Calculated properties

| Compound | Space group | Case | Theory | Remark | Result |
|---|---|---|---|---|---|
| interstitial H defect in the near-interface region of a SiO2/4H-SiC(1-100) stack | - | 2.3 Å from interface 1 in a-SiO2, bonded to 1 O for q = +1 and to 1 O for q = -1 | DFT-HSE06 | one site in one model; the H stays a proton, with its electrons on the stack's own atoms | net spin moment, q = -1 0.00 μ_B; minimum bond length at the H atom (H–O bond), charge state -1 0.963 Å; q_IAO(H), charge state -1 0.39 e |
| a-SiO2 with 4.1 Si-CH3 groups/nm² | - | etch step (*O)3Si(CH3) + HCl(g) → (*O)2SiCl(CH3) + *OH (HCl breaking the Si-O back bond), reaction site: Si, initial bonds to O: 1.61, 1.64 and 1.66 Å, to C: 1.84 Å, bond broken: 1.66 Å, cell area: 1.45 nm² | HSE06-D3(BJ)//r2SCAN+rVV10 | may include the release of crowding strain; one patch of a glass that a learned potential made; one site of one small amorphous model | calculated post-reaction thin-slab bandgap (products adsorbed, surface states included) 6.91 eV |
| rutile TiO2 | - | (110) film clamped to the lattice of RuO2, space group Cmm2, the ideal rutile cell's axes a ≤ b | r2SCAN+rVV10 | this method missed its lab check; the cell is polar, so this may be a frozen ferroelectric's response; r2SCAN+rVV10 missed a lab check of how strain shifts anatase's soft mode; undoped rutile TiO2 comes out much too soft | frequency of the soft mode polarized along a 134 cm^-1; soft phonon frequency for polarization along b 134 cm^-1; c-axis soft-mode frequency 157 cm^-1; soft-mode fraction of the ionic dielectric constant along a 0.62; relative contribution of the soft mode to the lattice dielectric constant along b 0.62; soft-mode share of the c-axis lattice permittivity 0.17 |
| gaseous ZrCl2(NH2)⁻ | - | singlet, anion of: amidodichlorozirconium | r2SCAN-D4//ωB97X-D3(BJ) | - | E(triplet) − E(singlet) 0.18 eV |
| amorphous Ga2O3 | - | Ga atom (neighbours O at 1.87, 1.90 and 1.90 Å; H at 1.72 Å; nearest metal Ga at 2.89 Å; 1.57 Å from the defect) at an O vacancy holding one H (charge 0; as H on metal; the missing O was bonded to 3 Ga; nearest metals Ga at 1.6 Å, Ga at 2.0 Å, Ga at 2.1 Å, Ga at 3.3 Å and Ga at 3.4 Å) | DFT-r2SCAN | not checked against measurements; a learned potential made the glass; this method's Ga and In couplings were 30 to 70% too small in two measured radicals; the isotropic part lacks core polarization; this form is never the stable one in HSE06 | isotropic hyperfine coupling a_iso of gallium-69 597 MHz; principal ⁶⁹Ga hyperfine coupling constant of smallest magnitude 568 MHz; ⁶⁹Ga hyperfine principal value (intermediate in magnitude) 570 MHz; principal ⁶⁹Ga hyperfine coupling constant of largest magnitude 653 MHz |
| MoI4 | Cmc21 | - | rev-vdW-DF2 | open d shells are described poorly without a U | energy difference E(P2/c) − E(this phase) 0.027 eV atom⁻¹; energy difference E(P-31m) − E(this phase) 0.025 eV atom⁻¹ |
| nitrogen-on-oxygen substitutional defect in amorphous indium-gallium-zinc oxide (In:Ga:Zn molar ratio of 3:2:1) | - | at an O site originally bonded to Ga at 1.88 Å, Zn at 2.15 Å, In at 2.17 Å, Ga at 2.25 Å | DFT-r2SCAN | a learned potential made the glass; not checked against measurements, and a related check on crystals missed; one site in one model | transition level ε(+1/-1) measured from the VBM 0.31 eV |
| amorphous HfO2 with 6.7 OH per nm² | - | reaction O-H* + HfCp(NMe2)3 → O-Hf(C5H5)(NMe2)2* + HNMe2 (HfCp(NMe2)3 = (cyclopentadienyl)tris(dimethylamido)hafnium) at a full inhibitor layer of butylphosphonic acid (bound by BuPO3H2 + OH* → PC4H10O3* + H2O; 3.3 per nm²), less one molecule per cell,, 1.19 nm² cell, gas at 10 Pa | transition-state theory on optB88-vdW//r2SCAN+rVV10 | not checked against measurements; from a constrained structure, not a true saddle; one patch of a glass that a learned potential made; with estimated vibrations | activation energy of the reaction from the adsorbed state, from the local Arrhenius slope at 250 °C 0.20 eV; log k (base 10, k in s⁻¹) for the surface reaction from the adsorbed state at 250 °C 6.2; log10(k_rev/s⁻¹) at 250 °C 12.4; decadic logarithm of the reaction probability per incident molecule at 250 °C -0.2 |
| Ca3Al2Si2 | Immm | r2SCAN-optimized geometry with lattice parameters a < b < c | LAK | - | average carrier speed at the Fermi level 5.27 ×10⁵ m/s |
| amorphous Al2O3 surface with an OH density of 7.2 nm⁻² | - | reaction O-H* + Mo(NtBu)2(NMe2)2 → O-Mo(NtBu)2(NMe2)* + HNMe2 (Mo(NtBu)2(NMe2)2 = bis(tert-butylimido)bis(dimethylamido)molybdenum) at a full inhibitor layer of (dimethylamino)trimethylsilane (bound by SiMe3(NMe2) + H* → SiC3H9* + C2H7N; 2.7 per nm²), simulation cell cross-section 1.11 nm² | optB88-vdW//r2SCAN+rVV10 | not checked against measurements; one patch of a glass that a learned potential made; the slab has a lower form | transition-state level, with the zero of energy at the separated reactants 1.63 eV; change in transition-state energy on inhibition, inhibited minus uninhibited, most favourable site on each surface 2.91 eV; adsorbed-product state energy with respect to the isolated reactants 1.04 eV; overall reaction energy, separated reactants to separated products 0.51 eV |
| an intermediate of the gas-phase ligand exchange Al(CH3CH(CH3)O)(CH3)2 + AlCl3 → Al(CH3)2Cl + Al(CH3CH(CH3)O)Cl2 | - | singlet, with both the old and the new bonds | PW6B95-D3(BJ)//ωB97X-D3(BJ) | not checked against measurements | enthalpy minus the summed enthalpies of the isolated reactants, all at 298 K -229.2 kJ/mol |
| β-Si3N4 | - | vacant Si site (VSi), charge -3, spin 1/2, about Cs symmetry, nucleus: Si with 4 N at 1.66 to 1.76 Å, 3.7 Å from the atom with the most spin, mean of 2 alike | r2SCAN on HSE06 geometries | the isotropic part lacks core polarization | A_iso(²⁹Si) 2.30 MHz; axial spin-dipolar term b of the ²⁹Si A-tensor (A∥ = a_iso + 2b) -1.31 MHz |
| uncovered TaC(100) substrate | - | recoil ejection of C from the surface, 9.255 eV primary knock-on atom C in the topmost position, 5 C–Ta bonds to the slab, directed along the normal toward vacuum, 0.79 nm² cell, 0 K, one simulation | r2SCAN molecular dynamics | - | potential energy gained by the system at time 4.48 fs 0.79 eV; potential energy gained by the system at time 9.33 fs 2.65 eV; potential energy gained by the system at time 13.99 fs 4.47 eV; potential energy gained by the system at time 20.88 fs 6.27 eV; potential energy gained by the system at time 29.58 fs 7.22 eV; potential energy gained by the system at time 38.38 fs 7.71 eV |
| bare TiN(100) | - | surface Ti atom (bonded to 5 N, and to 2 C of the adsorbate; 0.4 Å above the adsorbate-free surface's top heavy atom) beside intact adsorbed 3-hexyne, coverage 0.86 per nm² | r2SCAN ΔSCF on r2SCAN+rVV10 geometries | its lab check passed, but had no case like this; a bond of the surface opens | Ti 2p3/2 BE shift from the substrate signal 0.06 eV; initial-state component of the Ti 2p3/2 binding energy shift with respect to the substrate line -0.52 eV; core-hole screening contribution to the Ti 2p3/2 BE shift relative to the substrate signal 0.58 eV |
| the reaction RhCp(CO)2* → Rh(CO)2* + (Cp)* on Rh(111) precovered with 1.9 (Cp) per nm² | - | 1.57 nm² cell | RPBE//rev-vdW-DF2 | DFT didn't follow the whole path; the clean surface's value is doubtful; it binds differently on the clean surface | difference in gas-referenced transition-state energy between the covered and clean surfaces (covered − clean) 1.72 eV |
| bulk ScF3 | Pm-3m | etch reaction ScF3(s) + 2 CH4(g) → ScF(CH3)2(g) + 2 HF(g) | ωB97M-V//r2SCAN+rVV10 | only r2SCAN+rVV10 has a lab check's verdict | total reaction energy per atom removed 9.00 eV |